First-principles data

crystal	case	theory	remark	result
Si(100)-(2×1), with one OH and one H on each dimer, and every OH on the same side of the row	F atom (bonded to B; one of 3 alike) of intact adsorbed BF3, coverage 0.85 per nm²	r2SCAN ΔSCF on r2SCAN+rVV10 geometries	not checked against measurements	core-level F 1s binding-energy shift (relative to F bonded to B in gaseous BF3) -4.34 eV; initial-state part of the F 1s shift (relative to F bonded to B in gaseous BF3) -2.02 eV; final-state (screening) part of the F 1s shift (relative to F bonded to B in gaseous BF3) -2.32 eV
polar orthorhombic (Pca21) HfO2 with Y on 6.25% of the cation sites and compensating vacancies on 1.56% of the O sites, with the dopants filling adjacent cation planes in turn, normal to the polar phase's b axis	stress-free, Hf30Y2O63 cell, uniform polarization reversal with oxygen crossing the cation planes, through Pbcm	r2SCAN+rVV10	this method missed its lab check; real films switch at far lower fields	intrinsic coercive field from the path's steepest slope (forward) 18.5 MV/cm; intrinsic coercive field from the path's steepest slope (backward) 18.4 MV/cm
Mo(110)-(2×1) with 0.5 ML of O in threefold hollow sites	surface Mo atom (bonded to 2 O and 10 Mo, and to Mo of the adsorbate; 1.1 Å below the adsorbate-free surface's top heavy atom) beside reacted Mo(C6H6)2 (split into C6H6Mo (on Mo and O) and C6H6 (with no bond to the surface)), areal coverage of 0.89 per square nanometer	r2SCAN on r2SCAN+rVV10 geometries	other products may be lower	Bader charge of Mo (ground state) 0.47 e; Bader charge of Mo (with the core hole, counting its charge) 0.01 e
amorphous InGaZnO4 of low density (5.53 g/cm³)	O atom (bonded to 1 In, 1 Ga and 1 Zn; 3.60 Å from the defect) at interstitial H (charge -1; as a hydroxyl; nearest metals Zn at 2.5 Å, Zn at 2.5 Å, In at 2.6 Å, Ga at 2.7 Å and Ga at 2.9 Å)	DFT (r2SCAN)	not checked against measurements; a learned potential made the glass; metals trap two of the electrons, and in HSE06 such forms are almost never as stable as charge +1; without the cell's charged background, about 0.2 eV higher per unit of positive charge; with the core hole its sign may differ	initial-state O 1s binding-energy shift (relative to its element's mean in the defect-free film) -0.01 eV; initial-state O 1s binding-energy shift (relative to the same atom without the defect) 0.07 eV
TiN(001)/m-HfO₂(010)/TiN(001) stack with 3.7 extra O atoms per nm²	O atom (bonded to 4 Hf at 2.12 to 2.33 Å; 2.5 Å from the defect's centre; 4.3 Å into the monoclinic HfO2(010) from the electrode's outer plane) at an O vacancy (2.0 Å into the monoclinic HfO2(010) from the electrode's outer plane) in a stack	PBEsol ΔSCF on r2SCAN geometries	atoms' shifts narrowly missed their lab check; one small model of the interface; a lower structure may be missing; the shift's zero is unsure by a few tenths of an eV	core-level O 1s binding-energy shift (relative to the mean line 3 to 5.5 Å from the metal in the monoclinic HfO2(010) without the defect) 0.19 eV; initial-state part of the O 1s shift (relative to the mean line 3 to 5.5 Å from the metal in the monoclinic HfO2(010) without the defect) 0.47 eV; final-state (screening) part of the O 1s shift (relative to the mean line 3 to 5.5 Å from the metal in the monoclinic HfO2(010) without the defect) -0.28 eV
short-circuited Ti(0001)/HfO₂(001)/Ti(0001) capacitor with a polar Pca2_1 film	8 cation layers thick, hcp Ti strained to match the film, abrupt interfaces, single domain, polarization relative to cubic fluorite	LDA on r2SCAN+rVV10 geometries	the same calculation in HSE06 missed its lab check	electron barrier (interface that the polarization points away from) 0.89 eV; electron barrier (interface that the polarization points toward) 0.68 eV; hole barrier (interface that the polarization points away from) 3.39 eV; hole barrier (interface that the polarization points toward) 3.61 eV
an O vacancy near the interface of amorphous HfO2 on amorphous In3GaZn2O8	2.0 Å into the amorphous HfO2 from interface 1, at a site bonded to 2 Hf + 1 Zn	TASK	one site in one model; the carrier is trapped on other atoms nearby; not converged with the cell's size; a lower structure may be missing; the same calculation in HSE06 missed its lab check	effective correlation energy U (charge +1) -0.64 eV
electron-impact dissociative attachment of WOF gas forming WO and F⁻	-	CCSD(T)//ωB97X-D3(BJ)	not checked against measurements; a ground state's spin is unsure	thermochemical threshold energy at 0 K 2.39 eV